Computed values

* bond-switch-generated a-SiO$_{2}$ of normal density, one triplet O2 molecule: transition-state theory on r2SCAN on r2SCAN+rVV10 geometries (remark: the same calculation in r2SCAN+rVV10 missed its lab check on average over such films; the glass is a bond-switching model; the search can miss sites where the gas takes an electron or reacts; uncertain by an order of magnitude or more; this model of silica is too open, and so too permeable) log10 permeability in mol/(m s Pa) at 25 °C (dilute-gas limit, median of 5 cells) -27.5, log10 permeability in mol/(m s Pa) at 200 °C (dilute-gas limit, median of 5 cells) -23.0, log10 permeability in mol/(m s Pa) at 400 °C (dilute-gas limit, median of 5 cells) -20.7, log10 permeability in mol/(m s Pa) at 900 °C (dilute-gas limit, median of 5 cells) -18.2
* carbon-doped oxide (SiCOH) with two CH3 for every three Si (amorphous Si$_{27}$C$_{18}$O$_{45}$H$_{54}$ model), one HF molecule, at the bottleneck of one simulation cell, centered 1.49 Å from the nearest atom of the unperturbed glass, shortest guest–host contact H···O 1.56 Å: transition-state theory on r2SCAN+rVV10 (remark: not checked against measurements; the glass is a bond-switching model; what the saddle joins is unconfirmed; a lower path may be missing; the top is approximate, as no saddle converged; uncertain by an order of magnitude or more; a real film may be far more permeable) log10 permeability coefficient (mol m⁻¹ s⁻¹ Pa⁻¹) for that cell at 200 °C, dilute gas -14.6, log10 permeability coefficient (mol m⁻¹ s⁻¹ Pa⁻¹) for that cell at 400 °C, dilute gas -14.7
* Ta$_{2}$O$_{5}$ (amorphous), one N2 molecule, single-cell bottleneck in a ring containing 5 tantalum and 5 oxygen atoms, center-to-nearest-atom distance 1.86 Å in the pristine glass, closest approach 2.59 Å between N and O: transition-state theory on r2SCAN+rVV10 (remark: not checked against measurements; a learned potential made the glass; uncertain by an order of magnitude or more; a real film may be far more permeable) log10 permeability coefficient (mol m⁻¹ s⁻¹ Pa⁻¹) for that cell at 25 °C, dilute gas -37.8, log10 permeability coefficient (mol m⁻¹ s⁻¹ Pa⁻¹) for that cell at 200 °C, dilute gas -29.4, log10 permeability coefficient (mol m⁻¹ s⁻¹ Pa⁻¹) for that cell at 400 °C, dilute gas -25.1
* a-SiCN:H with 21 at.% H (modeled as Si$_{46}$N$_{32}$C$_{26}$H$_{28}$), one NO molecule: transition-state theory on rev-vdW-DF2 on r2SCAN+rVV10 geometries (remark: not checked against measurements; the glass is a bond-switching model; the search can miss sites where the gas takes an electron or reacts; for the intact gas, which may also react with the glass; may be too low, as a cell with no path isn't counted; uncertain by an order of magnitude or more; a real film may be far more permeable; in some cells the gas reacts beyond the saddle) log10 permeability in mol/(m s Pa) at 25 °C (dilute-gas limit, median of 3 cells) -32.3, log10 permeability in mol/(m s Pa) at 200 °C (dilute-gas limit, median of 3 cells) -26.2, log10 permeability in mol/(m s Pa) at 400 °C (dilute-gas limit, median of 3 cells) -23.0
* PSG with a 1:8 P:Si atomic ratio (modeled as Si$_{32}$P$_{4}$O$_{74}$), one CH4 molecule: transition-state theory on rev-vdW-DF2 on r2SCAN+rVV10 geometries (remark: not checked against measurements; the glass is a bond-switching model; uncertain by an order of magnitude or more; a real film may be far more permeable; in some cells the gas only turns or shifts at the saddle, or counted from a lower form of the glass, or one of the path's saddles is unconfirmed, so the barrier may be too low) log10 permeability in mol/(m s Pa) at 25 °C (dilute-gas limit, median of 5 cells) -40.7, log10 permeability in mol/(m s Pa) at 200 °C (dilute-gas limit, median of 5 cells) -31.4, log10 permeability in mol/(m s Pa) at 400 °C (dilute-gas limit, median of 5 cells) -26.6, log10 permeability in mol/(m s Pa) at 900 °C (dilute-gas limit, median of 5 cells) -21.6
* amorphous SiOCN (hydrogen content 11 at.%, cell composition Si$_{40}$O$_{40}$N$_{18}$C$_{10}$H$_{14}$), one Xe atom, at the bottleneck window of one cell, a ring made up of 9 Si, 2 C, 4 N and 3 O, centered 1.67 Å from the nearest atom of the guest-free glass, shortest contact r(Xe···H) = 2.48 Å: transition-state theory on r2SCAN+rVV10 (remark: not checked against measurements; the glass is a bond-switching model; uncertain by an order of magnitude or more; a real film may be far more permeable) log10 permeability coefficient (mol m⁻¹ s⁻¹ Pa⁻¹) for that cell at 200 °C, dilute gas -42.3, log10 permeability coefficient (mol m⁻¹ s⁻¹ Pa⁻¹) for that cell at 400 °C, dilute gas -34.0
* organosilica glass (SiCOH) with equimolar CH3 and Si (model composition Si$_{22}$C$_{22}$O$_{33}$H$_{66}$), one Ar atom, at the bottleneck of one simulation cell, centered 1.81 Å from the nearest atom of the unperturbed glass, shortest guest–host contact Ar···H 2.67 Å: transition-state theory on r2SCAN+rVV10 (remark: not checked against measurements; the glass is a bond-switching model; the top is approximate, as no saddle converged; uncertain by an order of magnitude or more; a real film may be far more permeable) log10 permeability coefficient (mol m⁻¹ s⁻¹ Pa⁻¹) for that cell at 25 °C, dilute gas -17.6, log10 permeability coefficient (mol m⁻¹ s⁻¹ Pa⁻¹) for that cell at 200 °C, dilute gas -16.2, log10 permeability coefficient (mol m⁻¹ s⁻¹ Pa⁻¹) for that cell at 400 °C, dilute gas -15.4
* a-SiC:H (42 at.% H, Si$_{40}$C$_{44}$H$_{60}$), one NO molecule, in one cell's bottleneck window, ringed by 9 silicon and 9 carbon atoms, centered 1.74 Å from the nearest atom of the unperturbed matrix, closest approach 1.89 Å between oxygen and hydrogen: transition-state theory on r2SCAN+rVV10 (remark: not checked against measurements; the glass is a bond-switching model; the search can miss sites where the gas takes an electron or reacts; for the intact gas, which may also react with the glass; the gas is partly an ion, which semilocal DFT favours; the barrier is only a lower bound for its path; a lower path may be missing; uncertain by an order of magnitude or more; a real film may be far more permeable) log10 permeability coefficient (mol m⁻¹ s⁻¹ Pa⁻¹) for that cell at 25 °C, dilute gas -38.1, log10 permeability coefficient (mol m⁻¹ s⁻¹ Pa⁻¹) for that cell at 200 °C, dilute gas -29.9, log10 permeability coefficient (mol m⁻¹ s⁻¹ Pa⁻¹) for that cell at 400 °C, dilute gas -25.7